Cs2NpNb3O12 [R-3m] by r²SCAN → calculated minimum direct energy gap 0.96 eV, calculated E_g (with SOC) 0.79 eV
ZrPbTl2Se4 [C2/c, monoclinic] by HSE → calculated minimum direct energy gap 1.74 eV, calculated E_g (with SOC) 0.81 eV, calculated E_g^dir (with SOC) 1.63 eV
BiMgO5As [P-1, triclinic] by GW (G0W0 from r2SCAN) → calculated minimum direct energy gap 5.89 eV, quasiparticle renormalization factor Z at the VBM 0.79, quasiparticle renormalization factor Z at the CBM 0.83, calculated E_g (with SOC) 5.44 eV, calculated E_g^dir (with SOC) 5.60 eV
Mo3K2CsF12 [R-3m, rhombohedral] by HSE → calculated minimum direct energy gap 3.54 eV